{"formula": "tin lead sulfide SnPbS2", "case": "(110) film, ~12 Å thick ({100} of the parent cubic lattice), outermost Pb replaced by Hg", "xc": "rev-vdW-DF2", "density of states within about 0.2 eV of the Fermi level [states/eV per atom]": 0.279}
{"formula": "TaP", "sg": "P-6m2", "case": "(11-20) surface, 6.6 Å film", "xc": "DFT-PBEsol", "remark": "doubtful", "density of states within about 0.2 eV of the Fermi level [states/eV per atom]": 0.528}
{"formula": "gallium phosphide GaP", "case": "(0001) film, ≈13 Å thick, Ga → B substitution at the outermost Ga sites", "xc": "DFT-PBE", "work function [eV]": 3.90}
{"formula": "intermetallic Ta2WMo2", "sg": "Cm, no. 8", "xc": "EAM (force field)", "lowest optical phonon at the zone centre (negative if imaginary) [cm⁻¹]": 91.14}
{"formula": "iron nickel boride FeNi3B4", "sg": "Amm2, no. 38", "xc": "DFT-PBE", "computed band gap [eV]": 0.00}
{"formula": "La3Sc", "sg": "Imm2", "case": "(100) surface, 3.6 Å film", "xc": "AM05", "remark": "doubtful: it includes the strain energy of another functional's geometry", "surface energy [J/m2]": 1.12}
{"formula": "Sr2SeS", "sg": "P4/mmm, no. 123", "xc": "DFT-r2SCAN", "volume [Å³/atom]": 29.3}
{"formula": "tin sulfide SnS", "sg": "Pnma, no. 62", "case": "(010)-oriented surface, 8.0-Å-thick slab", "measured": "SnS (Pnma): ionisation energy = 4.71 eV (single crystal, 300 K, XPS)", "xc": "DFT (LDA)", "ionization potential [eV]": 5.34}
{"formula": "NiFe", "sg": "R-3m", "case": "(10-10) surface, 5.1 Å film", "xc": "PET-OMat-S (machine-learned potential)", "surface energy [J/m2]": 2.31}
{"formula": "sodium palladium oxide NaPd3O4", "sg": "Pm-3n, no. 223", "case": "neutral sodium-on-palladium antisite defect (Na(Pd)), 32-atom host supercell", "xc": "LAK", "remark": "doubtful", "density of states within about 0.4 eV of the Fermi level [states/eV per atom]": 0.483}
{"formula": "In3Al2NAs4", "sg": "Cm, no. 8", "case": "zinc on the aluminum site (Zn(Al)) (site 2 of 2), site fraction 1/6", "xc": "MACE-MPA-0+D3(BJ) (machine-learned potential)", "substitution energy [eV]": 0.79}
{"formula": "hafnium zirconium nitride Hf2Zr2N3", "sg": "R3m, no. 160", "case": "(11-20)-oriented surface, 8.0-Å-thick slab", "xc": "DFT-PBE", "surface energy [J/m2]": 2.24}
{"formula": "intermetallic RhPtNiAl3", "sg": "Amm2, no. 38", "xc": "DFT-PBEsol", "lattice constant a [Å]": 2.932, "lattice constant b [Å]": 4.234, "lattice constant c [Å]": 12.69, "density [g/cm³]": 9.230, "mean distance to the nearest neighbour [Å]": 2.529, "shortest distance between two atoms [Å]": 2.488}
{"formula": "SnPtS2Se2", "sg": "C2/m, no. 12", "case": "sheet, 2-layer slab", "xc": "vdW-DF2", "ionization potential [eV]": 6.14}
{"formula": "CsLiSO4", "sg": "P63, no. 173", "case": "neutral sulfur vacancy defect (Vac(S)), 28-atom host supercell", "xc": "r²SCAN+D3(BJ)", "net spin moment of the cell [μB]": 6, "largest spin moment on one atom [μB]": 0.986}
{"formula": "intermetallic RuNiAl2", "sg": "P4/mmm, no. 123", "xc": "DFT (LDA)", "density of states within about 0.2 eV of the Fermi level [states/eV per atom]": 0.347, "mean Fermi velocity [10⁵ m/s]": 5.354}
{"formula": "barium zirconium oxide BaZrO3", "sg": "I4/mcm, no. 140", "case": "(100)-oriented surface, 9.0-Å-thick slab", "xc": "rigid-ion Morse (force field)", "remark": "doubtful", "surface energy [J/m2]": 2.13}
{"formula": "ZrVSe2Te2", "sg": "Pm, no. 6", "case": "sheet, 2-layer slab", "xc": "DFT (LDA)", "remark": "doubtful", "work function [eV]": 5.05}
{"formula": "indium scandium gallium oxide InScGa2O6", "sg": "R3, no. 146", "case": "germanium on the scandium site (Ge(Sc)), site fraction 1/4", "xc": "AM05", "remark": "doubtful: it includes the strain energy of another functional's geometry", "substitution energy [eV]": 6.19}
{"formula": "Cu2Al3", "sg": "R-3m", "case": "(10-11) surface, 9.8 Å film", "xc": "r²SCAN+D3(BJ)", "work function [eV]": 4.30}
{"formula": "ZrOS", "sg": "P3m1, no. 156", "case": "sheet, 2-layer slab", "xc": "DFT (LDA)", "remark": "doubtful", "electron affinity [eV]": 3.39}
{"formula": "Sn2SiGeO8", "sg": "P1", "xc": "DFT-PBEsol", "transverse speed of sound in a polycrystal [km/s]": 1.845, "elastic Debye temperature [K]": 232.4}
{"formula": "Li4SiGeO6", "sg": "Cm", "xc": "PW91", "hole mass (harmonic mean over directions) [m_e]": 2.696, "energy of mixing from Li2GeO3 and Li2SiO3 in the Cmc21 structure [meV/atom]": 3.818}
{"formula": "TiNbO4", "sg": "Pmma", "case": "Ru substituting for Ti, 1 in 4", "xc": "DFT-r2SCAN", "density of states within about 0.4 eV of the Fermi level [states/eV per atom]": 0.178}